Computed values

| Formula | Space group | Theory | Result |
|---|---|---|---|
| Sr5Al2F16 | Ccce | r2SCAN | electron DOS mass mde 0.58 m0; conduction band effective density of states Nc at 300 K 1.1e+19 cm⁻³; energy of the next conduction band above the lowest one 0.52 eV; effective mass of holes 15 m0; effective hole mass for density of states calculations 12 m0; valence band effective density of states Nv at 300 K 1e+21 cm⁻³ |
| SmLiCs₂Br₆ | Fm-3m, #225 | r²SCAN+rVV10 | electron DOS mass mde 3.3 m0; conduction band effective density of states Nc at 300 K 1.5e+20 cm⁻³; energy of the next conduction band above the lowest one 0.00 eV; effective mass of holes 1.7 m0; effective hole mass for density of states calculations 6.5 m0; valence band effective density of states Nv at 300 K 4.2e+20 cm⁻³ |
| TiHf₂O₆ | P4₂/mnm, #136 | r2SCAN | electron DOS mass mde 12 m0; conduction band effective density of states Nc at 300 K 1.1e+21 cm⁻³; energy of the next conduction band above the lowest one 0.00 eV; effective mass of holes 2.1 m0; effective hole mass for density of states calculations 2.1 m0; valence band effective density of states Nv at 300 K 7.8e+19 cm⁻³ |
| CrSi₄O₁₀ | P-1, #2 | r²SCAN+U | electron DOS mass mde 18 m0; conduction band effective density of states Nc at 300 K 1.9e+21 cm⁻³; ΔE to next CB (same spin) 0.02 eV; exchange splitting between the conduction band minima of the two spin channels 1.18 eV; effective mass of holes 39 m0; effective hole mass for density of states calculations 9.9 m0 |
| CaSn2I6 | R-3m | r²SCAN+rVV10 | electron DOS mass mde 0.54 m0; conduction band effective density of states Nc at 300 K 9.8e+18 cm⁻³; energy of the next conduction band above the lowest one 0.10 eV; effective mass of holes 3.5 m0; effective hole mass for density of states calculations 4.6 m0; valence band effective density of states Nv at 300 K 2.4e+20 cm⁻³ |
| CrTl₂O₄ | Pnma, #62 | r2SCAN | electron DOS mass mde 5.3 m0; conduction band effective density of states Nc at 300 K 3e+20 cm⁻³; energy of the next conduction band above the lowest one 0.00 eV; effective mass of holes 1.8 m0; effective hole mass for density of states calculations 3.2 m0; valence band effective density of states Nv at 300 K 1.4e+20 cm⁻³ |
| Os₂NaCs₃O₈ | P-3m1, #164 | r2SCAN | electron DOS mass mde 6.6 m0; conduction band effective density of states Nc at 300 K 4.2e+20 cm⁻³; ΔE to next CB (same spin) 0.01 eV; effective mass of holes 18 m0; effective hole mass for density of states calculations 15 m0; valence band effective density of states Nv at 300 K 1.4e+21 cm⁻³ |
| Na3Ba2B6O12F | P63/m | r2SCAN | electron DOS mass mde 0.55 m0; conduction band effective density of states Nc at 300 K 1e+19 cm⁻³; energy of the next conduction band above the lowest one 1.06 eV; effective mass of holes 2.7 m0; effective hole mass for density of states calculations 5.8 m0; valence band effective density of states Nv at 300 K 3.5e+20 cm⁻³ |
| B2AsP | I-42d | r2SCAN | electron DOS mass mde 0.69 m0; conduction band effective density of states Nc at 300 K 1.4e+19 cm⁻³; energy of the next conduction band above the lowest one 0.47 eV; effective mass of holes 0.34 m0; effective hole mass for density of states calculations 0.91 m0; valence band effective density of states Nv at 300 K 2.2e+19 cm⁻³ |
| ZnMg₂F₆ | Pnnm, #58 | r2SCAN | electron DOS mass mde 0.56 m0; conduction band effective density of states Nc at 300 K 1e+19 cm⁻³; energy of the next conduction band above the lowest one 1.85 eV; effective mass of holes 11 m0; effective hole mass for density of states calculations 18 m0; valence band effective density of states Nv at 300 K 2e+21 cm⁻³ |
| Ag₂BaCl₈ | I422, #97 | r²SCAN+rVV10 | electron DOS mass mde 1.9 m0; conduction band effective density of states Nc at 300 K 6.8e+19 cm⁻³; energy of the next conduction band above the lowest one 0.36 eV; effective mass of holes 3.8 m0; effective hole mass for density of states calculations 7.2 m0; valence band effective density of states Nv at 300 K 4.9e+20 cm⁻³ |
| UPa₃Rb₃N₈ | R-3m, #166 | r2SCAN | electron DOS mass mde 4.1 m0; conduction band effective density of states Nc at 300 K 2e+20 cm⁻³; energy of the next conduction band above the lowest one 0.39 eV; effective mass of holes 1.6 m0; effective hole mass for density of states calculations 3.6 m0; valence band effective density of states Nv at 300 K 1.7e+20 cm⁻³ |
| C6H9ClN2O6P2 | P-1 | r²SCAN+rVV10 | electron DOS mass mde 9.8 m0; conduction band effective density of states Nc at 300 K 7.7e+20 cm⁻³; energy of the next conduction band above the lowest one 0.21 eV; effective mass of holes 5.7 m0; effective hole mass for density of states calculations 5.4 m0; valence band effective density of states Nv at 300 K 3.1e+20 cm⁻³ |
| C26H36Cd2N2S6 | P-1 | r²SCAN+rVV10 | electron DOS mass mde 5.8 m0; conduction band effective density of states Nc at 300 K 3.5e+20 cm⁻³; energy of the next conduction band above the lowest one 0.01 eV; effective mass of holes 8.3 m0; effective hole mass for density of states calculations 11 m0; valence band effective density of states Nv at 300 K 8.9e+20 cm⁻³ |
| Na3CoF7 | Cm | r²SCAN+U | electron DOS mass mde 8.9 m0; conduction band effective density of states Nc at 300 K 6.6e+20 cm⁻³; ΔE to next CB (same spin) 0.93 eV; exchange splitting between the conduction band minima of the two spin channels 0.64 eV; effective mass of holes 7.0 m0; effective hole mass for density of states calculations 13 m0 |
| MoCdTlF₆ | P-31c, #163 | r²SCAN+U | electron DOS mass mde 0.48 m0; conduction band effective density of states Nc at 300 K 8.2e+18 cm⁻³; ΔE to next CB (same spin) 0.51 eV; exchange splitting between the conduction band minima of the two spin channels 0.05 eV; effective mass of holes 3.9 m0; effective hole mass for density of states calculations 3.2 m0 |
| Mn₃Co₅O₁₆ | Cm, #8 | r²SCAN+U | electron DOS mass mde 14 m0; conduction band effective density of states Nc at 300 K 1.4e+21 cm⁻³; ΔE to next CB (same spin) 0.05 eV; effective mass of holes 12 m0; effective hole mass for density of states calculations 11 m0; valence band effective density of states Nv at 300 K 8.6e+20 cm⁻³ |
| C7H5Cl2O2Re | P21/m | r²SCAN+rVV10 | electron DOS mass mde 1.8 m0; conduction band effective density of states Nc at 300 K 6.2e+19 cm⁻³; energy of the next conduction band above the lowest one 0.11 eV; effective mass of holes 5.0 m0; effective hole mass for density of states calculations 9.4 m0; valence band effective density of states Nv at 300 K 7.2e+20 cm⁻³ |
| BaSnO3 | P21/c | r2SCAN | electron DOS mass mde 0.40 m0; conduction band effective density of states Nc at 300 K 6.5e+18 cm⁻³; energy of the next conduction band above the lowest one 2.18 eV; effective mass of holes 4.8 m0; effective hole mass for density of states calculations 5.8 m0; valence band effective density of states Nv at 300 K 3.5e+20 cm⁻³ |
| OsPaMg₂O₈ | Cmmm, #65 | r2SCAN | electron DOS mass mde 3.7 m0; conduction band effective density of states Nc at 300 K 1.8e+20 cm⁻³; ΔE to next CB (same spin) 0.24 eV; effective mass of holes 1.9 m0; effective hole mass for density of states calculations 4.4 m0; valence band effective density of states Nv at 300 K 2.3e+20 cm⁻³ |
| MgBa₂S₂Br₂ | I4/mmm, #139 | r²SCAN+rVV10 | electron DOS mass mde 1.1 m0; conduction band effective density of states Nc at 300 K 2.7e+19 cm⁻³; energy of the next conduction band above the lowest one 0.01 eV; effective mass of holes 0.94 m0; effective hole mass for density of states calculations 2.1 m0; valence band effective density of states Nv at 300 K 7.6e+19 cm⁻³ |
| In₂K₂GeO₆ | C2/m, #12 | r2SCAN | electron DOS mass mde 0.36 m0; conduction band effective density of states Nc at 300 K 5.4e+18 cm⁻³; energy of the next conduction band above the lowest one 3.31 eV; effective mass of holes 3.6 m0; effective hole mass for density of states calculations 8.6 m0; valence band effective density of states Nv at 300 K 6.3e+20 cm⁻³ |
| AuNa₂CsO₂ | Pnnm, #58 | r2SCAN | electron DOS mass mde 2.0 m0; conduction band effective density of states Nc at 300 K 7.2e+19 cm⁻³; energy of the next conduction band above the lowest one 0.00 eV; effective mass of holes 8.7 m0; effective hole mass for density of states calculations 12 m0; valence band effective density of states Nv at 300 K 1.1e+21 cm⁻³ |
| DyNd₃S₆ | R-3, #148 | r²SCAN+rVV10 | electron DOS mass mde 4.8 m0; conduction band effective density of states Nc at 300 K 2.6e+20 cm⁻³; energy of the next conduction band above the lowest one 0.00 eV; effective mass of holes 1.5 m0; effective hole mass for density of states calculations 2.4 m0; valence band effective density of states Nv at 300 K 9.6e+19 cm⁻³ |